Simulation summary

With r2SCAN, we obtain for CuAu3 [P63/mmc] (remark: doubtful) a mixing energy relative to Cu and Au in the P63/mmc structure of -27.77 meV/atom.